First-principles data

- a-Si90H10 (mass density 2.199 g cm⁻³): r²SCAN+rVV10 (remark: a learned potential made the glass) P 0.5 GPa
- a-C90Si10 (mass density 2.062 g cm⁻³): r²SCAN+rVV10 (remark: a learned potential made the glass) P -1.2 GPa
- a-Si62N32H6 (mass density 2.383 g cm⁻³): r²SCAN+rVV10 (remark: a learned potential made the glass) P -3.2 GPa
- a-C70H30 (mass density 2.425 g cm⁻³): r²SCAN+rVV10 (remark: a learned potential made the glass; the glass is under strong stress) P 14.3 GPa
- a-Si45C23H21N11 (mass density 2.408 g cm⁻³): r²SCAN+rVV10 (remark: a learned potential made the glass) P -2.4 GPa
- amorphous C76Si13H11 at 2.265 g/cm³: r²SCAN+rVV10 (remark: a learned potential made the glass) P -1.0 GPa
- a-Si67H33 (mass density 1.836 g cm⁻³): r²SCAN+rVV10 (remark: a learned potential made the glass; the alloy has partly unmixed) P 0.2 GPa
- amorphous C51Si49 at 2.469 g/cm³: r²SCAN+rVV10 (remark: a learned potential made the glass; the glass is under strong stress) P -12.4 GPa
- a-Si59C30H11 (mass density 2.535 g cm⁻³): r²SCAN+rVV10 (remark: a learned potential made the glass) P -0.7 GPa
- a-C61B24N15 (mass density 3.048 g cm⁻³): r²SCAN+rVV10 (remark: a learned potential made the glass; the glass is under strong stress) P 13.8 GPa
- a-C35B30N19Si16 (mass density 2.620 g cm⁻³): r²SCAN+rVV10 (remark: a learned potential made the glass) P -0.5 GPa
- amorphous C63H20Si10N7 at 2.733 g/cm³: r²SCAN+rVV10 (remark: a learned potential made the glass; the glass is under strong stress) P 14.2 GPa